We ran r²SCAN+rVV10 on face-centered cubic Au(100) deposited on rhombohedral KNdTe2(10-11), fit 2 (remark: this method failed a lab check: work of separation) and found that its ideal work of separation (W_sep) is 0.925 J/m2.

When cubic LaPb3(110) deposited on face-centered cubic Al(110) is calculated with r²SCAN+rVV10, the ideal work of separation (W_sep) is 1.49 J/m2, the minimum interfacial distance is 2.82 angstrom and the interfacial contact potential is -0.915 eV.

We ran r²SCAN+rVV10 on tetragonal Ga2AsP(112) [zincblende (110)] deposited on zircon-type HfSiO4(101) and found that its ideal work of separation (W_sep) is 0.593 J/m2, its minimum interfacial distance is 1.97 angstrom and its interface dipole potential is 0.470 eV.

When cubic LaS(100) deposited on rhombohedral B6As(10-11) is calculated with r²SCAN+rVV10 (remark: this method failed a lab check: work of separation), the ideal work of separation (W_sep) is 1.74 J/m2.

When orthorhombic Cu3Ge(100) deposited on monoclinic HfSe3(001) is calculated with r²SCAN+rVV10 (remark: this method failed a lab check: work of separation), the ideal work of separation (W_sep) is 0.753 J/m2.

We ran r²SCAN+rVV10 on C2/c Y2GeO5(20-1) on P21/c La2SiO5(010) and found that its ideal work of separation (W_sep) is 1.90 J/m2, its minimum interfacial distance is 2.24 angstrom and its interface dipole potential is 0.349 eV.

When P-3m1 La2O3(0001) on R-3m KLaTe2(10-14) is calculated with r²SCAN+rVV10, the ideal work of separation (W_sep) is 0.872 J/m2, the minimum interfacial distance is 2.15 angstrom and the interface dipole potential is -0.652 eV.

When monoclinic CuAl(001) deposited on cubic RuAl(110), fit 4 is calculated with r²SCAN+rVV10, the ideal work of separation (W_sep) is 3.63 J/m2, the minimum interfacial distance is 2.38 angstrom and the interfacial contact potential is -0.756 eV.

We ran r²SCAN+rVV10 on P4/mbm YB4(001) on R-3m PdCoO2(01-15) and found that its ideal work of separation (W_sep) is 3.93 J/m2, its minimum interfacial distance is 2.06 angstrom and its interfacial contact potential is -1.05 eV.

When rhombohedral NaYS2(10-11) deposited on orthorhombic MoO3(100) is calculated with r²SCAN+rVV10, the ideal work of separation (W_sep) is 0.336 J/m2, the minimum interfacial distance is 2.15 angstrom and the interface dipole potential is -1.27 eV.

We ran r²SCAN+rVV10 on Fm-3m Co2MnGe(100) on C2/m Al2O3(100) (remark: this method failed a lab check: work of separation) and found that its ideal work of separation (W_sep) is 1.52 J/m2.

When loellingite FeAs2(101) deposited on cubic Ba2MgWO6(100) is calculated with r²SCAN+rVV10, the ideal work of separation (W_sep) is 1.15 J/m2, the minimum interfacial distance is 1.89 angstrom and the interface dipole potential is 0.768 eV.

We ran r²SCAN+rVV10 on the Nb-ended Nb2AlC(0001) (211 MAX structure)–Na(110) interface and found that its separation work is 1.47 J/m2, its W_ad (capped at 2γ_metal) is 0.526 J/m2, its wetting angle θ is 0 degrees and its interfacial spacing d is 2.88 angstrom.

We ran r²SCAN+rVV10 on cubic LaTe(100) deposited on tetragonal CoPt(101) and found that its ideal work of separation (W_sep) is 2.11 J/m2, its minimum interfacial distance is 2.68 angstrom and its interfacial contact potential is -2.18 eV.

We ran r²SCAN+rVV10 on tetragonal TaO2(100) deposited on tetragonal Cr5B3(112) and found that its ideal work of separation (W_sep) is 3.02 J/m2, its minimum interfacial distance is 1.89 angstrom and its interfacial contact potential is -0.643 eV.

When TiSi2(001) (Fddd) deposited on cubic MgAg(111) is calculated with r²SCAN+rVV10, the ideal work of separation (W_sep) is 2.09 J/m2, the minimum interfacial distance is 2.46 angstrom and the interfacial contact potential is -0.0956 eV.

When body-centered cubic W(110) deposited on orthorhombic As2SO6(001) is calculated with r²SCAN+rVV10 (remark: this method failed a lab check: work of separation), the ideal work of separation (W_sep) is 1.62 J/m2.

We ran r²SCAN+rVV10 on P63/mmc Mo2GaC(0001) on I4/mcm Ta2Si(112) and found that its ideal work of separation (W_sep) is 5.30 J/m2, its minimum interfacial distance is 2.54 angstrom and its interfacial contact potential is 0.794 eV.

We ran r²SCAN+rVV10 on rhombohedral LaAlO3(10-14) deposited on orthorhombic LaFeO3(100) and found that its ideal work of separation (W_sep) is 3.35 J/m2, its minimum interfacial distance is 1.89 angstrom and its interface dipole potential is -0.165 eV.

When tetragonal HgCdTe2(100) [zincblende (110)] deposited on orthorhombic SrZrO3(001) is calculated with r²SCAN+rVV10, the ideal work of separation (W_sep) is 0.678 J/m2, the minimum interfacial distance is 2.20 angstrom and the interface dipole potential is 0.520 eV.

When cubic TiC(100) deposited on tetragonal Ag2BaGeS4(001) is calculated with r²SCAN+rVV10 (remark: this method failed a lab check: work of separation), the ideal work of separation (W_sep) is 0.704 J/m2.

We ran r²SCAN+rVV10 on antifluorite Rh2P(100) deposited on face-centered cubic Rh(100), fit 2 and found that its ideal work of separation (W_sep) is 5.57 J/m2, its minimum interfacial distance is 2.70 angstrom and its interfacial contact potential is -0.495 eV.

We ran r²SCAN+rVV10 on hexagonal NbN(10-10) deposited on cubic SrTiO3(100) (remark: this method failed a lab check: work of separation) and found that its ideal work of separation (W_sep) is 0.849 J/m2.

When CuAu-type NbIr(100) deposited on body-centered cubic W(111), fit 3 is calculated with r²SCAN+rVV10, the ideal work of separation (W_sep) is 6.06 J/m2, the minimum interfacial distance is 2.50 angstrom and the interfacial contact potential is 0.425 eV.

We ran r²SCAN+rVV10 on I4/mmm TiGa3(001) on Fm-3m Al(100), fit 4 and found that its ideal work of separation (W_sep) is 2.52 J/m2, its minimum interfacial distance is 2.56 angstrom and its interfacial contact potential is 0.0101 eV.

When monoclinic Ag2SiS3(10-1) deposited on rhombohedral YI3(0001) is calculated with r²SCAN+rVV10, the ideal work of separation (W_sep) is 0.170 J/m2, the minimum interfacial distance is 2.98 angstrom and the interface dipole potential is 0.487 eV.

We ran r²SCAN+rVV10 on α-Tl(0001) deposited on cubic LaRh2(111) and found that its ideal work of separation (W_sep) is 2.07 J/m2, its minimum interfacial distance is 2.66 angstrom and its interfacial contact potential is 0.584 eV.

We ran r²SCAN+rVV10 on hexagonal Zn(10-10) deposited on tetragonal KInTe2(110) (remark: this method failed a lab check: work of separation) and found that its ideal work of separation (W_sep) is 0.313 J/m2.

When R-3m KHoS2(0001) on I-42d AgAlSe2(101) is calculated with r²SCAN+rVV10, the ideal work of separation (W_sep) is 0.207 J/m2, the minimum interfacial distance is 3.20 angstrom and the interface dipole potential is -2.09 eV.

When F-43m SiGe(110) on Pna21 MgSiN2(010), fit 2 is calculated with r²SCAN+rVV10, the ideal work of separation (W_sep) is 1.96 J/m2, the minimum interfacial distance is 1.75 angstrom and the interface dipole potential is 1.33 eV.

We ran r²SCAN+rVV10 on Fm-3m Au(111) on R-3m Bi2Te2Se(0001) (remark: this method failed a lab check: work of separation) and found that its ideal work of separation (W_sep) is 0.697 J/m2.

When I4/mmm In(001) on Fd-3m LuRh2(100) is calculated with r²SCAN+rVV10, the ideal work of separation (W_sep) is 2.96 J/m2, the minimum interfacial distance is 2.55 angstrom and the interfacial contact potential is 0.0668 eV.